| Compound | Case | Functional | Remark | Additional s electron count in the atom's sphere compared with its defect-free value |
|---|---|---|---|---|
| amorphous oxide with a metal composition of In:Ga:Zn = 5:1:6 | Ga atom (with a share of the trapped electrons; neighbours O at 1.87, 1.93 and 2.10 Å; H at 1.82 Å; nearest metal In at 2.77 Å; 1.59 Å from the defect) at an O vacancy holding one H (charge -1; as H on metal; the missing O was bonded to 2 In and 1 Ga; nearest metals Ga at 1.6 Å, In at 1.7 Å, In at 2.4 Å, Zn at 3.3 Å and Zn at 3.7 Å) | r2SCAN | a learned potential made the glass; it may ionize in a larger cell; metals trap two of the electrons, and in HSE06 such forms are almost never as stable as charge +1 | 0.05 |
| amorphous In-Ga-Zn oxide (In:Ga:Zn = 2:3:1) | Ga atom (with a share of the trapped electrons; neighbours O at 1.89, 1.91 and 1.96 Å; nearest metal Ga at 2.49 Å; 2.65 Å from the defect) at interstitial H (charge -1; as a hydroxyl; nearest metals In at 2.3 Å, Ga at 2.5 Å, Ga at 2.6 Å, Ga at 2.7 Å and Zn at 3.0 Å) | r2SCAN | a learned potential made the glass; metals trap two of the electrons, and in HSE06 such forms are almost never as stable as charge +1; includes a lasting rearrangement of the glass | 0.10 |
| amorphous indium zinc oxide with an atomic In:Zn ratio of 1:2 | Zn atom (with a share of the trapped electrons; neighbours O at 1.89, 2.05 and 2.07 Å; nearest metal In at 2.46 Å; 3.06 Å from the defect) at an O vacancy holding one H (charge -1; as H on metal; the missing O was bonded to 3 Zn; nearest metals Zn at 1.7 Å, Zn at 1.7 Å, Zn at 2.8 Å, Zn at 3.1 Å and In at 3.1 Å) | r2SCAN | a learned potential made the glass; it may ionize in a larger cell; metals trap two of the electrons, and in HSE06 such forms are almost never as stable as charge +1; includes a lasting rearrangement of the glass | 0.10 |
| amorphous oxide with a metal composition of In:Ga:Zn = 1:1:4 | In atom (with a share of the trapped electrons; neighbours O at 2.18, 2.22, 2.37 and 2.41 Å; nearest metal Zn at 2.70 Å; 1.45 Å from the defect) at an O vacancy with one H 3.0 Å away (charge -1; as H on metal; the missing O was bonded to 1 In and 2 Zn; the metals nearest to the vacant site are In at 1.5 Å, Zn at 1.7 Å, Zn at 2.6 Å, Ga at 3.1 Å and Zn at 3.1 Å) | r2SCAN | a learned potential made the glass; metals trap two of the electrons, and in HSE06 such forms are almost never as stable as charge +1 | 0.20 |
| amorphous oxide with a metal composition of In:Ga:Zn = 2:1:1 | In atom (with a share of the trapped electrons; neighbours O at 2.12, 2.15, 2.18 and 2.29 Å; nearest metal Ga at 2.66 Å; 1.68 Å from the defect) at an O vacancy with one H 3.4 Å away (charge -1; as H on metal; the missing O was bonded to 3 In and 1 Zn; the metals nearest to the vacant site are Ga at 1.6 Å, In at 1.7 Å, In at 2.4 Å, Zn at 3.0 Å and In at 3.6 Å) | r2SCAN | a learned potential made the glass; metals trap two of the electrons, and in HSE06 such forms are almost never as stable as charge +1 | 0.10 |
| amorphous In-Ga-Zn oxide (In:Ga:Zn = 1:3:2) | In atom (with a share of the trapped electrons; neighbours O at 2.13, 2.16, 2.20 and 2.43 Å; nearest metal Zn at 2.80 Å; 2.62 Å from the defect) at interstitial H (charge -1; as a hydroxyl; nearest metals Zn at 2.3 Å, Zn at 2.4 Å, Ga at 2.6 Å, In at 2.6 Å and In at 3.0 Å) | r2SCAN | a learned potential made the glass; metals trap two of the electrons, and in HSE06 such forms are almost never as stable as charge +1 | 0.14 |
| amorphous indium gallium oxide with an atomic In:Ga ratio of 1:2 | Ga atom (with a share of the trapped electrons; neighbours O at 1.87, 1.89, 1.96 and 1.98 Å; nearest metal In at 2.71 Å; 1.7 Å from the defect) at an O vacancy (charge 0; the missing O was bonded to 1 In and 2 Ga; nearest metals Ga at 1.7 Å, In at 1.8 Å, Ga at 2.4 Å, Ga at 3.4 Å and Ga at 3.4 Å) | r2SCAN | a learned potential made the glass; it may ionize in a larger cell | 0.05 |
| amorphous oxide with a metal composition of In:Ga:Zn = 1:3:6 | In atom (with a share of the trapped electrons; neighbours O at 2.11, 2.19 and 2.19 Å; nearest metal Zn at 2.60 Å; 2.87 Å from the defect) at interstitial H (charge -1; as a hydroxyl; nearest metals Ga at 2.5 Å, Zn at 2.7 Å, Ga at 2.8 Å, Zn at 2.9 Å and In at 2.9 Å) | r2SCAN | a learned potential made the glass; metals trap two of the electrons, and in HSE06 such forms are almost never as stable as charge +1; includes a lasting rearrangement of the glass | 0.18 |
| amorphous Ga-Zn oxide (Ga:Zn = 2:1) | Zn atom (with a share of the trapped electrons; neighbours O at 1.95, 1.98 and 2.06 Å; nearest metal Ga at 2.31 Å; 2.45 Å from the defect) at interstitial H (charge -1; as a hydroxyl; nearest metals Zn at 2.2 Å, Zn at 2.5 Å, Ga at 2.5 Å, Ga at 2.7 Å and Ga at 2.7 Å) | r2SCAN | a learned potential made the glass; the structure isn't a minimum in HSE06; metals trap two of the electrons; includes a lasting rearrangement of the glass | 0.11 |
| amorphous gallium zinc oxide with an atomic Ga:Zn ratio of 1:5 | Zn atom (with a share of the trapped electrons; neighbours O at 1.95, 1.99 and 2.04 Å; nearest metal Zn at 2.41 Å; 1.83 Å from the defect) at an O vacancy holding one H (charge -1; as H on metal; the missing O was bonded to 4 Zn; nearest metals Zn at 1.6 Å, Zn at 1.8 Å, Zn at 1.8 Å, Zn at 2.5 Å and Zn at 3.4 Å) | r2SCAN | a learned potential made the glass; metals trap two of the electrons, and in HSE06 such forms are almost never as stable as charge +1 | 0.07 |
| amorphous gallium zinc oxide with an atomic Ga:Zn ratio of 1:1 | Zn atom (with a share of the trapped electrons; neighbours O at 1.85 and 2.19 Å; nearest metal Ga at 2.41 Å; 3.82 Å from the defect) at interstitial H (charge -1; as a hydroxyl; nearest metals Zn at 2.4 Å, Ga at 2.5 Å, Ga at 2.6 Å, Zn at 2.7 Å and Ga at 3.0 Å) | r2SCAN | a learned potential made the glass; metals trap two of the electrons; includes a lasting rearrangement of the glass | 0.10 |
| amorphous oxide with a metal composition of In:Ga:Zn = 1:4:1 | In atom (with a share of the trapped electrons; neighbours O at 2.05, 2.14, 2.34 and 2.41 Å; nearest metal Ga at 2.78 Å; 1.84 Å from the defect) at an O vacancy (charge 0; the missing O was bonded to 3 In and 1 Ga; nearest metals Ga at 1.6 Å, In at 1.8 Å, In at 2.6 Å, In at 2.7 Å and Ga at 3.2 Å) | r2SCAN | a learned potential made the glass | 0.09 |
| amorphous Ga-Zn oxide (Ga:Zn = 1:2) | Zn atom (with a share of the trapped electrons; neighbours O at 2.05, 2.07 and 2.12 Å; nearest metal Zn at 2.38 Å; 1.41 Å from the defect) at an O vacancy with one H 4.0 Å away (charge -1; as H on metal; the missing O was bonded to 1 Ga and 2 Zn; the metals nearest to the vacant site are Zn at 1.4 Å, Zn at 1.7 Å, Ga at 2.1 Å, Ga at 3.1 Å and Zn at 3.2 Å) | r2SCAN | a learned potential made the glass; metals trap two of the electrons, and in HSE06 such forms are almost never as stable as charge +1 | 0.08 |
| amorphous In-Ga-Zn oxide (In:Ga:Zn = 3:2:1) | Ga atom (with a share of the trapped electrons; neighbours O at 1.87, 1.90 and 2.02 Å; nearest metal Zn at 2.52 Å; 3.63 Å from the defect) at interstitial H (charge -1; as a hydroxyl; nearest metals Ga at 2.4 Å, In at 2.8 Å, Zn at 2.9 Å, Zn at 3.0 Å and Ga at 3.6 Å) | r2SCAN | a learned potential made the glass; it may ionize in a larger cell; metals trap two of the electrons, and in HSE06 such forms are almost never as stable as charge +1; includes a lasting rearrangement of the glass | 0.14 |
| amorphous In2O3 | In atom (with a share of the trapped electrons; neighbours O at 2.07, 2.19 and 2.27 Å; nearest metal In at 3.05 Å; 4.07 Å from the defect) at interstitial H (charge -1; as a hydroxyl; nearest metals In at 2.6 Å, In at 2.7 Å, In at 2.8 Å, In at 2.8 Å and In at 2.9 Å) | r2SCAN | a learned potential made the glass; metals trap two of the electrons, and in HSE06 such forms are almost never as stable as charge +1; includes a lasting rearrangement of the glass | 0.15 |
| amorphous oxide with a metal composition of In:Ga:Zn = 4:1:1 | In atom (with a share of the trapped electrons; neighbours O at 2.06, 2.10, 2.15 and 2.35 Å; nearest metal In at 2.97 Å; 1.94 Å from the defect) at an O vacancy (charge 0; the missing O was bonded to 4 In; nearest metals In at 1.6 Å, In at 1.9 Å, In at 2.0 Å, In at 2.7 Å and In at 3.6 Å) | r2SCAN | a learned potential made the glass | 0.05 |
| amorphous indium gallium oxide with an atomic In:Ga ratio of 1:1 | In atom (with a share of the trapped electrons; neighbours O at 2.05, 2.18, 2.19, 2.24 and 2.26 Å; nearest metal Ga at 2.80 Å; 2.08 Å from the defect) at an O vacancy (charge 0; the missing O was bonded to 3 In and 1 Ga; nearest metals Ga at 1.6 Å, In at 2.1 Å, In at 2.6 Å, In at 2.6 Å and Ga at 3.6 Å) | r2SCAN | a learned potential made the glass | 0.05 |
| amorphous Ga2O3 | Ga atom (with a share of the trapped electrons; neighbours O at 1.88, 1.97, 2.08 and 2.08 Å; nearest metal Ga at 2.54 Å; 1.65 Å from the defect) at an O vacancy (charge 0; the missing O was bonded to 3 Ga; nearest metals Ga at 1.4 Å, Ga at 1.7 Å, Ga at 2.3 Å, Ga at 3.0 Å and Ga at 3.6 Å) | r2SCAN | a learned potential made the glass | 0.07 |